First-principles data

Calculations on Ca2Ge3O8 (C2/m) with r2SCAN+U, scaled to measurement yield a photoluminescence (PL) emission energy of divalent manganese from r2SCAN with a Hubbard U correction of 2.06 eV.
Calculations on CaCu2O2 (I41/amd) with r2SCAN+U, scaled to measurement yield a photoluminescence (PL) emission energy of divalent manganese from r2SCAN with a Hubbard U correction of 1.69 eV.
Calculations on magnesium telluromolybdate (P21212) with r2SCAN+U, scaled to measurement yield a photoluminescence (PL) emission energy of divalent manganese from r2SCAN with a Hubbard U correction of 1.87 eV.
With r2SCAN+U, scaled to measurement, we obtain for ordered Mg0.5Zn0.5Se0.5S0.5 (P3m1) a photoluminescence (PL) emission energy of divalent manganese from r2SCAN with a Hubbard U correction of 2.34 eV.
Calculations on ordered Mg0.5Cd0.5Se (P-4m2) with r2SCAN+U, scaled to measurement yield a photoluminescence (PL) emission energy of divalent manganese from r2SCAN with a Hubbard U correction of 2.21 eV.
With r2SCAN+U, scaled to measurement, we obtain for MgCd2SeS2 (Cc) a photoluminescence (PL) emission energy of divalent manganese from r2SCAN with a Hubbard U correction of 2.25 eV.
Calculations on CaZnF4 (I41/a) with r2SCAN+U, scaled to measurement yield a photoluminescence (PL) emission energy of divalent manganese from r2SCAN with a Hubbard U correction of 2.14 eV.
Calculations on CdBeS2 (Pna21) with r2SCAN+U, scaled to measurement yield a photoluminescence (PL) emission energy of divalent manganese from r2SCAN with a Hubbard U correction of 2.24 eV.